Simulation summary

Crystal, Case, Theory, "Distance from the H atom to its nearest neighbour, Cd (charge +1) [Å]", Displacement of the H atom from the lattice site (charge +1) [Å], "Distance from the H atom to its nearest neighbour, Cd (charge -1) [Å]", Displacement of the H atom from the lattice site (charge -1) [Å]
greenockite (CdS), substitutional H on the S site, DD-RSH-CAM, 1.96, 0.64, 1.82, 1.69